We ran r2SCAN+U on KCu₂SnF₈ (potassium copper tin fluoride) (P-1, #2) and found that its magnetic moment on the copper atom is 0.41 μB.
When the Mg-Cu-Ga compound MgCuGa₅ (P4/mmm, #123) is calculated with DFT-r2SCAN, the real part ε_1 of the complex permittivity for 633 nm light is -28 and the imaginary part of the dielectric function at 633 nm is 27.
When Cd₃Ge₅Cl₁₆ (Cm, #8) is calculated with r2SCAN+rVV10, the mean energy of the filled chlorine 3p states measured from the valence band edge is -2.52 eV.
We ran DFT-r2SCAN on the V-Mn-Fe compound V₅Mn₄Fe (P4/mmm, #123) and found that its computed electronic band gap is 0.00 eV.
When Sr2CaZnN (P4/mmm) is calculated with r2SCAN+rVV10, the Zn 3d electron count per atom (filled states) is 10, the occupied Zn 3d band center relative to the Fermi level is -7.15 eV, the N 2p electron count per atom (filled states) is 4.9 and the occupied N 2p band center relative to the Fermi level is -1.76 eV.
When the Sc-Cu-Ga compound Sc₂Cu₂Ga (Immm, #71) is calculated with DFT-r2SCAN, the R at λ = 450 nm is 42 %, the R at λ = 550 nm is 53 %, the R at λ = 633 nm is 62 % and the R at λ = 650 nm is 63 %.
When LaCoSiN (P4/nmm) is calculated with DFT-r2SCAN, the CIELAB lightness L* is 65, the a* is 1, the CIELAB b* is -2 and the C*_ab is 2.
We ran r2SCAN+U on NaIn2UCl6 (R3) and found that its U-projected spin moment magnitude from a calculation with spin-orbit coupling is 2.60 μB and its net spin magnetic moment including spin–orbit interaction is 2.90 μB per formula unit.